DFT results

r2SCAN+rVV10 gives the band of the C-H stretch of CH3 bonded to N (one mode per cell) at the reacting site after the step O-H* + HfCp(NMe2)3 → O-Hf(NMe2)3* + CpH on Q³ α-cristobalite SiO2(101) surface (4.9 SiOH nm⁻²) (1.6 nm² supercell) (remark: such values missed their lab check in r2SCAN+rVV10; the product may have lower forms) a harmonic wavenumber of 3143 cm-1, an anharmonic wavenumber (Morse estimate) of 3021 cm-1 and a harmonic wavenumber with D in place of H of 2320 cm-1.

PBEsol at r2SCAN's lattice gives a nearest-neighbor B_Ga–Be_Ga pair in gallium nitride (charge 0, Cs symmetry, local vibrational mode: the 2nd highest of 11, shared by the defect's Be and B) a harmonic wavenumber of 776 cm-1.

rev-vdW-DF2 predicts that the band of the W-O stretch of O bonded to Ga and W (mixed with the Ga-O stretch of O bonded to Ga and W; one mode per cell) at the reacting site after the step O-WF5* + H2O → O-WF4(OH)* + HF (earlier: WF6 binds at O-H and loses F as HF) on amorphous InGaZnO4 with a surface OH density of 6.9 nm⁻² (1.2 nm² supercell) (remark: such values missed their lab check in r2SCAN+rVV10; one small patch, and a learned potential made the glass; the product may have lower forms) has a harmonic wavenumber of 826 cm-1.

r2SCAN+rVV10 gives the band of the Ti-Cl stretch of Cl bonded to Ti (one mode per cell) at the reacting site after the step TiCl4 → TiCl3* + Cl* on bare Rh(111) surface (1.0 nm² supercell) (remark: such values missed their lab check in r2SCAN+rVV10; the product may have lower forms) a harmonic wavenumber of 437 cm-1.

HSE06 at r2SCAN's lattice predicts that a nearest-neighbor C_Al–Zn_Al pair in corundum (alumina) (charge +1, C1 symmetry, local vibrational mode: the 3rd highest of 3, mostly of atoms other than the defect's C) (remark: its lab check passed, but had no case like this) has a harmonic wavenumber of 1083 cm-1.

rev-vdW-DF2 predicts that the band of the umbrella of CH3 bonded to N (6 modes per cell) at the reacting site after the step N-H* + Hf(NMe2)4 → N-Hf(NMe2)3* + HNMe2 on β-Si3N4(10-10) with 4.5 NH2/nm² and 4.5 NH/nm² (1.3 nm² supercell) (remark: such values missed their lab check in r2SCAN+rVV10; the product may have lower forms) has a harmonic wavenumber (intensity-weighted mean) of 1390 cm-1.

DFT-PBEsol predicts that the band of the antisymmetric Ru-O stretch of O bonded to three Ru (2 modes per cell) at the reacting site after the step OMe* → O* + CH3* (earlier: OMe is adsorbed alone) on bare Ru(0001) surface (1.0 nm² supercell) (remark: such values missed their lab check in r2SCAN+rVV10; the product may have lower forms) has a harmonic wavenumber (intensity-weighted mean) of 428 cm-1.

PBEsol at r2SCAN's lattice predicts that a nearest-neighbor N_P–Si_Ga pair in gallium phosphide (charge -1, Cs symmetry, local vibrational mode: the highest of 8, shared by the defect's N and Si) has a harmonic wavenumber (64-site cell, one k-point) of 789 cm-1.

HSE06 at r2SCAN's lattice predicts that Si on Zn's site next to Sn on Zn's site in wurtzite ZnO in P63mc (charge +2, Cs symmetry, local vibrational mode: the highest of 6, mainly a stretch of O-Si) (remark: its lab check passed, but had no case like this) has a harmonic wavenumber of 924 cm-1.

RPBE at r2SCAN's lattice gives a nearest-neighbor B_Be–B_Be pair in wurtzite beryllium oxide (charge -1, C1 symmetry, local vibrational mode: the only one, shared by the defect's B and B) (remark: its lab check passed, but had no case like this) a harmonic wavenumber of 1208 cm-1.

PBEsol at r2SCAN's lattice gives a nearest-neighbor Sn_C–H_i pair in cubic diamond (carbon) (charge +1, nearly C3v symmetry, local vibrational mode: the highest of 2, mainly a stretch of C-H) a harmonic wavenumber of 3047 cm-1.

r2SCAN+rVV10 predicts that the band of the bend of CH bonded to two C and Mo (mixed with the C-C stretch of CH bonded to two C and Mo; bend of CH bonded to two C and two Mo; the higher in wavenumber of 2 such; one mode per cell) at the reacting site before the step C5H5* → C5H4* + H* (earlier: Cp is adsorbed alone) on bare Mo(110) (1.1 nm² cell) (remark: such values missed their lab check in r2SCAN+rVV10) has a harmonic wavenumber of 1353 cm-1.

DFT-PBEsol predicts that the band of the N-H stretch of weakly hydrogen-bonded NH bonded to three Al (one mode per cell) at the reacting site before the step O-H* + HfCl4 → O-HfCl3* + HCl on AlN(10-10) passivated with one OH group on every outermost Al and one H atom on every outermost N (0.9 nm² supercell) has a harmonic wavenumber of 3205 cm-1.

DFT-r2SCAN gives a nearest-neighbor Si_As–H_i pair in cubic boron arsenide (charge 0, Cs symmetry, local vibrational mode: the 9th highest of 9, in a phonon gap) (remark: its lab check passed, but had no case like this) a harmonic wavenumber of 351 cm-1 and a harmonic wavenumber (³⁰Si in place of ²⁸Si at the defect's Si) of 346 cm-1.

HSE06 at r2SCAN's lattice gives a nearest-neighbor H_i–H_i pair in C-type scandium oxide (charge 0, C1 symmetry, local vibrational mode: the 2nd highest of 4, a rattling of H2 mixed with its rotation, which is far from harmonic) (remark: the structure may be metastable in r2SCAN) a harmonic wavenumber of 1101 cm-1.

PBEsol at r2SCAN's lattice predicts that a P_In center in indium phosphide (charge 0, C3v symmetry, local vibrational mode: the highest of 6, 2-fold degenerate) has a harmonic wavenumber (64-site cell, one k-point) of 384 cm-1.

r2SCAN+rVV10 predicts that the band of the bend of OH bonded to two Hf (the lower in wavenumber of 2 such; one mode per cell) at the reacting site after the step O-H* + ZrCl4 → O-ZrCl3* + HCl on hydroxylated monoclinic HfO2(-111) slab carrying 2.3 bridging and 2.3 terminal OH groups per square nanometer (1.3 nm² supercell) (remark: such values missed their lab check in r2SCAN+rVV10; the product may have lower forms) has a harmonic wavenumber of 928 cm-1 and a harmonic wavenumber with D in place of H of 674 cm-1.

r2SCAN+rVV10 predicts that a gain peak (mostly the antisymmetric deformation of CH3 bonded to C) in the infrared difference spectrum (after less before, reacting groups only, field normal to the surface, 20 cm-1 line width) of the step ZnEt* → Zn* + Et* (earlier: ZnEt2 dissociates at its bond to Et) on bare Ir(111) surface (1.0 nm² supercell) (remark: such values missed their lab check in r2SCAN+rVV10; noisy force constants; the product may have lower forms) has a harmonic wavenumber of 1446 cm-1.

rev-vdW-DF2 predicts that the band of the bend of OH bonded to two Zr (the 2nd highest in wavenumber of 3 such; 3 modes per cell) at the reacting site before the step O-H* + MoO2Cl2 → O-MoO2Cl* + HCl on hydroxylated monoclinic ZrO2(001) (bridging OH density 7.5 nm⁻²) (1.1 nm² supercell) (remark: such values missed their lab check in r2SCAN+rVV10) has a harmonic wavenumber (intensity-weighted mean) of 674 cm-1.

DFT-PBEsol gives the band of the Mo-Cl stretch of Cl bonded to Mo (one mode per cell) at the reacting site after the step Si-H* + MoOCl4 → Si-MoOCl3* + HCl on H-passivated Si(100)-2×1 surface made up of H–Si–Si–H dimers (1.2 nm² supercell) (remark: the product may have lower forms) a harmonic wavenumber of 398 cm-1.

DFT-PBEsol gives the band of the wag of SiH2 bonded to two Si (mixed with the twist of SiH2 bonded to two Si; rock of SiH3 bonded to Si; one mode per cell) at the reacting site after the step Si2H6(g) → Si2H5* + H* (at the two atoms of one dimer (bare Si and bare Si)) on 2×1 reconstruction of clean Si0.5Ge0.5(001) (2.5 nm² supercell) (remark: the product may have lower forms) a harmonic wavenumber of 642 cm-1.

DFT-r2SCAN gives a nearest-neighbor Ta_W–H_i pair in 2H-tungsten diselenide (2H polytype, at the measured lattice, charge 0, C2v symmetry, local vibrational mode: the highest of 3) a harmonic wavenumber of 1409 cm-1 and a harmonic wavenumber (D in place of the defect's H) of 998 cm-1.

DFT-PBEsol predicts that a nearest-neighbor B_Ge–Si_Ge pair in germanium (at the measured lattice, charge -1, C3v symmetry, local vibrational mode: the 3rd highest of 4, 2-fold degenerate) has a harmonic wavenumber (64-site cell, one k-point) of 339 cm-1.

DFT-r2SCAN gives a N_i center in gallium arsenide (charge 0, C2v symmetry, local vibrational mode: the 3rd highest of 3, mostly of atoms other than the defect's N) (remark: may lie within the host's longitudinal optical band) a harmonic wavenumber of 290 cm-1 and a harmonic wavenumber (64-site cell, one k-point) of 290 cm-1.

PBEsol at r2SCAN's lattice predicts that a nearest-neighbor Al_Zn–H_i pair in zinc selenide (charge 0, C3v symmetry, local vibrational mode: the 2nd highest of 3, a bend or wag of H across its bond to Al, 2-fold degenerate) has a harmonic wavenumber (64-site cell, one k-point) of 766 cm-1.